Computed values

TiSe3 (P21/m), temperature: 600, doping: 21 | r2SCAN | two-signed Seebeck coefficient S (T = 600 K): 62 μV K⁻¹
SnGe4Te5 (R3m), temperature: 600, bands: hse06, doping: 19 | Boltzmann transport in two models of scattering (r2SCAN's bands fitted to HSE06's, with spin-orbit coupling) | two-signed Seebeck coefficient S (T = 600 K): -12 μV K⁻¹
CuScTe2 (P3m1), temperature: 600, bands: hse06, doping: 20 | Boltzmann transport in two models of scattering (r2SCAN's bands fitted to HSE06's, with spin-orbit coupling) | two-signed Seebeck coefficient S (T = 600 K): 0 μV K⁻¹
CaNd3ON3 (P4/mmm), temperature: 600, doping: 20 | r2SCAN (remark: 4f levels left out) | two-signed Seebeck coefficient S (T = 600 K): 0 μV K⁻¹ | ratio of best-axis to polycrystalline power factor (p-type): 1.43
Y2SiCl2 (P-3m1) | Boltzmann transport in two models of scattering (r2SCAN's bands fitted to HSE06's, with spin-orbit coupling) | two-signed Seebeck coefficient S (T = 600 K): -189 μV K⁻¹